According to HSE12s, a neutral Ir interstitial in Rh3IrGe4 in Pm (32-atom cell) has an electronic density of states near the Fermi level (within about 0.4 eV) of 0.265 states/eV per atom.

According to LDA, the (100) facet of Ta7Nb in I4/mmm (film thickness 7.0 Å) (remark: doubtful: it includes the strain energy of another functional's geometry) has a specific surface energy of 2.9 J/m^2.

At the rVV10 level, a neutral Se vacancy (site 2 of 3) in Hf4SnS7Se3 in P3m1 (45-atom host supercell, chemical potentials taken from the elemental phases) shows a formation energy of 3.3 eV.

At the r2SCAN level, the (001) facet of NbNiAs in Pnma (film thickness 3.6 Å) shows a specific surface energy of 1.7 J/m^2.

According to r2SCAN, Fe2CoPt2Ni in P4mm has an enthalpy of formation of -0.2 eV/atom.

According to MS1, TaAs2 in I4/mmm has an electronic density of states near the Fermi level (within about 0.2 eV) of 0.436 states/eV per atom and a Fermi-surface average of vF of 9.170 10⁵ m/s.

At the MACE-MPA-0 (machine-learned potential) level, MgSc6Cu5 in Cmmm shows an enthalpy of formation of -0.2 eV/atom.

At the HSE06 level, CsAuZnSe2 in Cmme shows an enthalpy of formation of -0.9 eV/atom.

According to vdW-DF2, the (010) surface of FeCoSi in Pnma (3.7 Å film) (remark: doubtful: it includes the strain energy of another functional's geometry) has a specific surface energy of 1.3 J/m^2.

At the r2SCAN level, the (010) facet of Ti2NbVO8 in Imm2 (film thickness 9.8 Å) shows a ⟨dNN⟩ of 1.893 angstrom, a separation of the film's two opposite outermost atomic planes of 9.062 angstrom and a smallest interatomic separation of 1.813 angstrom.

According to HSE06, the (10-10) surface of TlCoCl3 in P63/mmc (5.9 Å film) (remark: doubtful: the cells may be in different spin or electronic states, so their differences needn't come from the stated change) has a computed VBM–CBM gap of 3.9 eV.

At the HSE12s level, a sheet of PdSnS4 in P2/m (2 layers) (remark: doubtful: this k-mesh is coarse for a metal) shows an ionization potential of 7.0 eV.

According to r2SCAN, N substituting for P (5-fold site) in MoP2 in Cmc21 (1 in 24) has an electronic density of states near the Fermi level (within about 0.4 eV) of 0.179 states/eV per atom.

At the HSE06 level, a neutral Ta vacancy (next to 6 Ir, 5 Si, 2 Ta and 2 Zr) in ZrTa3Ir4Si4 in Pm (24-atom cell, from the pure elements) (remark: doubtful: it includes the strain energy of another functional's geometry) shows a formation energy of 3.5 eV.

According to PBEsol, the (100) facet of Cu2InAlS2Se2 in C2 (film thickness 5.5 Å) has a specific surface energy of 0.8 J/m^2.

According to GAM, Ag4Cd2Sn2Te7Se in Cm (middle pair) (remark: doubtful: it includes the strain energy of another functional's geometry) has a binding energy Eb of the defect pair (negative for attraction) of -0.008 eV.